Computed values

GeHf3Sn2N8 (Pm, No. 6) was studied in r2SCAN meta-GGA (remark: doubtful: it includes the strain energy of another functional's geometry), where its energy of mixing from GeSn5N8 and GeHf5N8 in the Pm structure equals 12.80 meV/atom.